low-density a-InGaZnO4 model with ρ = 5.53 g·cm⁻³, In atom (bonded to 6 O; 3.66 Å from the defect) at interstitial H (charge -1; as H on metal; nearest metals Ga at 1.6 Å, Zn at 2.0 Å, Ga at 2.6 Å, Zn at 3.1 Å and In at 3.2 Å) / r2SCAN (remark: such values missed their lab check, which had only other elements; a learned potential made the glass; usually not the lowest form at this charge) / ¹¹⁵In C_Q -170 MHz / EFG tensor asymmetry 0.58
a-SiO2 (4.1 OH/nm²), reaction [C4H9O3P]H* + HfI4 → [C4H9O3P]HfI3* + HI at a full inhibitor layer of butylphosphonic acid (bound by BuPO3H2 + OH* → PC4H10O3* + H2O; 3.4 per nm²), supercell area of 1.45 nm² / r²SCAN+rVV10 (remark: not checked against measurements; one patch of a glass that a learned potential made; the slab has a lower form) / energy of the transition state with respect to the separated reactants -1.45 eV / activation barrier from the adsorbed state 0.23 eV
a-In–Ga–Zn–O with cation ratio In:Ga:Zn = 1:2:1, O atom (bonded to 1 Ga and 3 Zn; 3.53 Å from the defect) at an O vacancy (charge +2; the missing O was bonded to 1 In, 2 Ga and 1 Zn; nearest metals Ga at 2.4 Å, Zn at 2.5 Å, In at 2.5 Å, Ga at 2.8 Å and Ga at 3.6 Å) / LAK on r²SCAN geometries (remark: such values missed their lab check; a learned potential made the glass) / electric quadrupole coupling constant C_Q of the O-17 nucleus -3.02 MHz
alpha-alumina in R-3c, In_Al center, charge state 0, 1×10²⁰ defects per cm³ / HSE06 (partly with r²SCAN force constants) + T-matrix and Boltzmann transport (remark: the same calculation in r2SCAN missed its lab check) / average rate of phonon scattering by defects at 2 THz 1.3 ns⁻¹ / average rate of phonon scattering by defects at 3 THz 14 ns⁻¹ / average rate of phonon scattering by defects at 4 THz 200 ns⁻¹ / average rate of phonon scattering by defects at 6 THz 120 ns⁻¹ / average rate of phonon scattering by defects at 8 THz 92 ns⁻¹ / average rate of phonon scattering by defects at 12 THz 110 ns⁻¹
gas-phase dissociative ionization e⁻ + PH2(OtBu) → PH(OtBu) + H⁺ + 2 e⁻ / r²SCAN-D4//ωB97X-D3(BJ) (remark: not checked against measurements) / reaction threshold energy from thermochemistry at 0 K 16.69 eV
an isolated pair of neutral Ge and Hg atoms, lowest electronic state found, classical scattering by the repulsive part of the potential, by centre-of-mass energy / scalar-relativistic LDA (remark: not checked against measurements) / σMT(E = 100 eV) 4.80 Å² / σMT(E = 300 eV) 3.15 Å² / σMT(E = 1000 eV) 1.78 Å² / σMT(E = 3000 eV) 0.986 Å²
the gas-phase dissociation WCl3(NH2) → WCl3 + NH2 / PBE0-D3(BJ)//ωB97X-D3(BJ) (remark: not checked against measurements) / BDE(0 K) 3.55 eV
gas-phase reaction HfCl3(NHiPr) → HfHCl3 + HN=CMe2 / ωB97M-V//PBE0-D3(BJ) (remark: not checked against measurements; the saddle lies below the separated products) / HTS − H_reactants at 298 K, single step 149.3 kJ/mol / ΔG‡ (298 K, 1 bar), one step 152 kJ/mol / ΔG‡ (500 K, 1 bar), one step 152 kJ/mol / ΔG‡ (700 K, 1 bar), one step 153 kJ/mol